Simulation summary

| Crystal | Case | Functional | Remark | Common logarithm of the rate in s⁻¹ per empty site for crossing the barrier from the gas at 1 Torr and 25 °C | Common logarithm of the rate in s⁻¹ per empty site for crossing the barrier from the gas at 1 Torr and 250 °C | Common logarithm of the rate in s⁻¹ per empty site for crossing the barrier from the gas at 1 Torr and 600 °C | log10 of the rate constant in s⁻¹ for reaction from the adsorbed state at 25 °C | log10 of the rate constant in s⁻¹ for reaction from the adsorbed state at 250 °C |
|---|---|---|---|---|---|---|---|---|
| Ge(111), with one H on each top Ge atom | etch step (*Ge)GeHCl2 + H2O(g) → *GeH + GeHCl2(OH)(g) (H2O breaking the last Ge-Ge back bond), 1.25 nm² cell | transition-state theory on HSE06-D3(BJ)//r²SCAN+rVV10 | r2SCAN+rVV10 missed its lab check on barriers | -27.5 | -14.8 | -8.0 | -22.1 | -8.2 |